TaW6Mo [P4/mmm] by SevenNet-0 (machine-learned potential) => bulk modulus B 296 GPa
In₅SnBi₂AsTe [P1] by DFT-PBEsol => formation energy -0.05 eV atom⁻¹
HfTeHI [R3m], sheared by +6.75% between the [11̄00] and [0001] axes by HSE06+D3 => calculated smallest valence-to-conduction band gap at the same k-point 2.658 eV, harmonic mean of the directional hole effective masses 0.547 m_e, E_strained − E_unstrained 2.855 meV per atom, shear stress component 0.657 GPa
CrPt12 [Im-3] by DFT-r2SCAN (remark: not the ground state) => net magnetization 0.17 μB/atom
CaGa2GeO6 [R-3] by DFT-HSE06 => calculated bandgap energy 5.46 eV
Sc₃SnO₂ [P6₃/mmc], at the lattice parameters of Sc₃SnN₂ by rMS-RPBEl => calculated bandgap energy 0.00 eV
SbAlO3 [Cm], on the lattice of SbGaO3 by DFT-r2SCAN => avg. NN distance r_NN 1.885 Å, mean bond length between the Al site and its 5 nearest neighbours 1.923 Å
Hf₃VS₈ [R3̄m] by HSE06+D3(BJ) (remark: doubtful) => largest local magnetic moment (spin contribution) 1.391 Bohr magnetons
Au₂GaAl₂ [Cmc2₁] by DFT-HSE06 => V/N 17.8 Å³ per atom
BaCu₂TiS₄ [I222] by DFT-PBEsol => V/N 21.7 Å³ per atom
HfMnAu6 [C2/m] by DFT-r2SCAN => formation energy -0.34 eV atom⁻¹
In4CuO7 [C2/m], on the lattice of Y4CuO7 by DFT-HSE06 => average DOS within approximately ±0.4 eV of the Fermi level 0.056 states/eV per atom